HSE06 on r2SCAN geometries gives an O atom (bonded to 1 In, 1 Ga and 2 Zn; 3.53 Å from the defect) at interstitial H (charge -1; as H on metal; nearest metals Zn at 1.7 Å, In at 1.8 Å, Zn at 2.8 Å, Ga at 3.1 Å and In at 3.2 Å) in In-Ga-Zn oxide (amorphous, 3:1:1 metal atomic ratio) (remark: such values missed their lab check; a learned potential made the glass; usually not the lowest form at this charge; the sign means little, as η is near 1) an oxygen-17 quadrupolar coupling C_Q of 2.12 MHz. HSE06 on r2SCAN geometries predicts that tin on the aluminum sublattice at a threading mixed dislocation with b = 1/3⟨11-23⟩ in aluminum nitride (space group P6₃mc) (slip vector 1/3⟨11-23⟩, slip plane (11̄00), line sense [0001], minimum-energy core found, single defect in a cell 10.0 Å long along the line) (remark: the same calculation in r2SCAN missed its lab check in Si; may not be converged with the cell's size) has a binding energy to the dislocation (positive = attractive) at a Fermi level 1.35 eV above the VBM of 1.02 eV and a binding energy to the dislocation (positive = attractive) at a Fermi level 4.15 eV above the VBM of 3.91 eV. r2SCAN+rVV10 gives a C atom (in a molecule with no bond to the surface; bonded to 3 H and C; one of 4 alike) of intact adsorbed SiH2(NEt2)2 on hydroxylated (0001) surface of α-Al₂O₃ with a bridging OH density of 15.3 nm⁻² (adsorbed at an areal density of 0.73/nm²) a d(C–H) of 1.09 Å, a C–C bond length of 1.53 Å and a height above the topmost non-hydrogen atom of the adsorbate-free surface of 3.2 Å. DD-PBE0 predicts that F-doped amorphous In-Ga-O (one F_O, In:Ga = 1:5) (remark: a learned potential made the glass; not checked against measurements) has an RMS deviation of the O vacancy filling reaction energy from its site average (source ½F₂, q = +2 unfilled and +1 filled, electron chemical potential at the CBM) of 0.78 eV. r²SCAN gives an excess nitrogen atom in a-W₂C (single periodic cell, energetically preferred site, surrounded by W at 1.99, 2.00, 2.01, 2.15, 2.22 Å) (remark: a most stable site has a host atom moved to another place, and a lower one may have been missed; a learned potential made the glass) a QTAIM charge on N of -1.50 e, an approx. partial volume V_N of 8.0 Å^3 and a largest displacement magnitude among host atoms (on C) of 2.17 Å. GGA-PBEsol predicts that the band of the symmetric stretch of H bonded to two B (the higher in wavenumber of 2 such; one mode per cell) at the reacting site after the step Si-H* + B2H6 → Si-B2H5* + H2 on H-terminated Si(100)-(2×1) (one H per dimer atom) (cell area 1.2 nm²) (remark: not checked against measurements; the product may have lower forms) has a per-cell infrared absorption intensity for light polarized normal to the surface of 0.0 km/mol. optB88-vdW//rev-vdW-DF2 gives the reaction Mo(N(CH3)2)4(NH)* + H* → Mo(N(CH3)2)3(NH)* + HN(CH3)2* on Mo/N-terminated β-Mo2N(001) (remark: the same calculation in rev-vdW-DF2 missed its lab check) an activation energy relative to the separately adsorbed reactants of 1.28 eV. r2SCAN on r2SCAN+rVV10 geometries gives the adsorbed product of the step O-H* + AlCl3 → O-AlCl2* + HCl on hydroxylated bixbyite In2O3(111), with 3.4 bridging OH per nm² (coverage 0.56 per nm²) (remark: the product may have lower forms) a vacuum-level shift upon adsorption (vs. the adsorbate-free surface) of 0.99 eV.